According to DFT-r2SCAN, Ca2PdAu in Fm-3m has a formation energy from the elements of -0.8 eV atom⁻¹.

According to LAK, LiCuAg2ZrSe4 in P-42m (remark: doubtful: it includes the strain energy of another functional's geometry) has a formation energy from the elements of -0.8 eV atom⁻¹.

At the DFT (LDA) level, ZnVO3 in Cmcm (remark: doubtful: it includes the strain energy of another functional's geometry) shows a formation energy from the elements of -2.2 eV atom⁻¹.

At the PET-OMAD-S (machine-learned potential) level, Pt2AuCu3Pd2 in Fmmm shows a formation energy from the elements of -0.1 eV atom⁻¹.

According to SOGGA, RhCo in P-3m1 (remark: doubtful: it includes the strain energy of another functional's geometry) has a formation energy from the elements of 0.1 eV atom⁻¹.

At the DFT-PBEsol level, MnRh2Al3 in P4/mmm shows a formation energy from the elements of -0.8 eV atom⁻¹.

According to PET-OMAD-S (machine-learned potential), SrLa2Ag6 in P6/mmm (remark: doubtful: it relaxed to a cell whose proportions differ from the given one's by over 8%) has a formation energy from the elements of -0.3 eV atom⁻¹.

According to r2SCAN+D3(BJ), HfZrSeTe3 in Cm has a formation energy from the elements of -1.2 eV atom⁻¹.